Simulation summary

formula	symmetry	theory	result
orthorhombic ClCs2I3Pb	Immm	r2SCAN + spin-orbit coupling	magnitude of the valence-band spin splitting 0.00 meV; valence-band linear Rashba/Dresselhaus spin-splitting coefficient 0.00 eV Å; energy separation of the spin-split conduction bands 0.00 meV; spin-splitting parameter α of the conduction band 0.00 eV Å
Ca2Ni2GeSi	P4mm	r2SCAN meta-GGA	electron occupation of the 3d subshell per nickel atom 8.9; occupied Ni 3d band centre relative to EF -2.12 eV; electron occupation of the 4s subshell per germanium atom 1.6; occupied Ge 4s band centre relative to EF -8.97 eV; electron occupation of the 4p subshell per germanium atom 3.7; occupied Ge 4p band centre relative to EF -2.87 eV